DFT results

rhombohedral Pb₄SSeTe₂ (R3m), +1% (0001) biaxial strain; LDA (remark: doubtful: the gap is so narrow that the bands may be inverted); hole mass (harmonic mean over directions): 0.093 m_e
tetragonal SrMg₂N₂ (P4mm), uniaxially strained by -1% along [100]; AM05; hole mass (harmonic mean over directions): 1.128 m_e; energy relative to the unstrained cell: 0.812 meV/atom; uniaxial stress, positive in tension: -1.698 GPa
6H-SiC (P63mc); GLLB-SC; hole mass (harmonic mean over directions): 0.615 m_e [experiment: hole mass 1 m_e (6H)]
hexagonal AlB₃N₄ (P-6m2); r2SCAN+D3(BJ); hole mass (harmonic mean over directions): 1.251 m_e
orthorhombic GeSi₁₁ (Pmm2); LDA; hole mass (harmonic mean over directions): 0.211 m_e
hexagonal In₂GaAlO₆ (P-6m2); LDA (remark: doubtful); hole mass (harmonic mean over directions): 1.809 m_e
tetragonal BST 50/50 (I4mm), -1.2% (001) biaxial strain; r2SCAN (remark: doubtful); hole mass (harmonic mean over directions): 1.214 m_e
tetragonal Li₂Be₂GeS (P4mm); mBJ; hole mass (harmonic mean over directions): 0.489 m_e
monoclinic SnGeSi₄N₈ (Pm), -2% (001) biaxial strain; PBE (remark: doubtful); hole mass (harmonic mean over directions): 1.832 m_e; energy relative to the unstrained cell: 10.21 meV/atom
monoclinic MgCdSn₂O₄ (Pm); LDA; hole mass (harmonic mean over directions): 1.173 m_e
orthorhombic Ag₄SSe (Amm2); r2SCAN (remark: doubtful: it relaxed to a cell whose proportions differ from the given one's by over 8%); hole mass (harmonic mean over directions): 0.538 m_e
monoclinic Ge₂Sn₃SiN₈ (Pm), +1.5% (100) biaxial strain; r2SCAN (remark: doubtful); hole mass (harmonic mean over directions): 2.165 m_e